Computed values

r²SCAN+rVV10 predicts that Te₄S₂ (C2/m) has a volume of 32 Å³/atom.

r²SCAN+rVV10 gives WZn₃As₄ (P1̄) a volume of 18 Å³/atom.

r²SCAN gives ZrIn (P4/mmm) a volume of 22 Å³/atom.

HSE06+D3 gives Tl₂In₂Se₃ (P6̄2m) a volume of 30 Å³/atom.

r²SCAN gives GeRuSiO6 (P-421m) a volume of 9 Å³/atom.

r²SCAN gives Au2Ga3Al (P4/mmm) a volume of 19 Å³/atom.

r²SCAN predicts that CuAgC (P3̄m1) has a volume of 13 Å³/atom.

r²SCAN+rVV10 predicts that Ga2SnO3 (P-1) has a volume of 13 Å³/atom.